First-principles data

compound; system; theory; remark; result
the reaction cyclo[C(O)CCH2CHCHCHCHCH]* → cyclo[C(O)CCH2CHCHCCHCH]* + H* on Rh(100); -; harmonic transition-state theory on RPBE//rev-vdW-DF2; -; "lg(k_fwd/s⁻¹) at 200 °C 8.1; lg(k_fwd/s⁻¹) at 300 °C 9.0; lg(k_fwd/s⁻¹) at 400 °C 9.6; log10 of the reverse rate constant in s⁻¹ at 300 °C, per site at unit coverages 6.9"
reaction Ru(hfac)2(CO)2* → Ru(hfac)2(CO)* + CO* on Ru(0001) precovered with 5.0 O per nm²; 1.59 nm² cell, hfac: hexafluoroacetylacetonate; harmonic transition-state theory on optB88-vdW//rev-vdW-DF2; "the same calculation in rev-vdW-DF2 missed its lab check on clean surfaces' barriers; may be too fast, as any rise to the separated fragments isn't counted"; "lg(k_fwd/s⁻¹) at 200 °C 11.5; lg(k_fwd/s⁻¹) at 300 °C 11.7; lg(k_fwd/s⁻¹) at 400 °C 11.9"
elementary step CO2* → CO* + O* on CO-precovered Ir(211) (9.1 CO/nm²); slab cell with a surface area of 1.09 nm²; harmonic transition-state theory on r2SCAN+rVV10//rev-vdW-DF2; the same calculation in rev-vdW-DF2 missed its lab check on clean surfaces' barriers; "lg(k_fwd/s⁻¹) at 200 °C 1.2; lg(k_fwd/s⁻¹) at 300 °C 2.9; lg(k_fwd/s⁻¹) at 400 °C 4.1; log10 of the reverse rate constant in s⁻¹ at 300 °C, per site at unit coverages 6.2; log10 of the reactive uptake coefficient at 300 °C, excluding site blocking by the layer -9.3"
the reaction CH3CH(CH3)OH* → CH3CH(CH3)O* + H* on Mo(110) precovered with 5.3 I per nm²; 1.12 nm² cell; harmonic transition-state theory on optB88-vdW//rev-vdW-DF2; "the same calculation in rev-vdW-DF2 missed its lab check on clean surfaces' barriers; may be too fast, as any rise to the separated fragments isn't counted"; "lg(k_fwd/s⁻¹) at 200 °C 8.7; lg(k_fwd/s⁻¹) at 300 °C 9.4; lg(k_fwd/s⁻¹) at 400 °C 9.9"